crystal; system; functional; remark; result
bare, unpassivated (001) surface of the C54 polymorph of TiSi2; "F atom (bonded to B, and to Ti of the surface; one of 2 alike) of intact adsorbed BF3, adsorbed at a surface density of 0.64 × 10¹⁴ per cm²"; r²SCAN+rVV10; "the thin slab distorts; the surface is metastable, as it has a lower form"; "internuclear distance of the fluorine-boron bond 1.49 Å; F–Ti(surf) bond length 2.20 Å; height above the topmost non-hydrogen atom of the adsorbate-free surface 2.0 Å"
amorphous SiO2 surface at a coverage of 4.1 OH per nm²; "F atom (in BF2; bonded to B; one of 2 alike) of reacted BF3 (split into BF2 (on O) and F (on Si)), adsorbed at a surface density of 0.69 × 10¹⁴ per cm²"; r²SCAN+rVV10; "one small patch, and a learned potential made the glass; the surface is metastable, as it has a lower form; other products may be lower"; "internuclear distance of the fluorine-boron bond 1.32 Å; height above the topmost non-hydrogen atom of the adsorbate-free surface -0.1 Å"
gaseous boron trifluoride (BF3); "F atom (bonded to B; one of 3 alike), isolated molecule"; r²SCAN+rVV10; -; internuclear distance of the fluorine-boron bond 1.31 Å